First-principles data

Ag3Ga6Al (#164) by r2SCAN meta-GGA => unscreened Drude plasma frequency ħω_p 7.40 eV, smallest principal value of unscreened ħω_p 5.29 eV, lowest plasmon frequency 12.44 eV, plasmonic FOM (−Re ε/Im ε) at 633 nm 1.0, solar absorptance of an opaque sample 18 %, light transmittance τv of a 10 nm layer 12 %
La2ScNi3Ge4 (#115) by r2SCAN meta-GGA => minimum Ni–Ge interatomic distance 2.41 Å, minimum Sc–Ge interatomic distance 2.67 Å, minimum La–Ge interatomic distance 3.20 Å
Ba5Al5Pb (#187) by r2SCAN meta-GGA => mean atomic volume 33 Å3/atom
HfPdGa (P-62c) by r2SCAN meta-GGA => density of states at the Fermi level 0.34 per eV per atom